With HSE06, we obtain for silicon tetrabromide [P2_1/c] (uniaxial [001] strain of +1.5%, laterally clamped) a calculated smallest direct gap of 5.394 eV.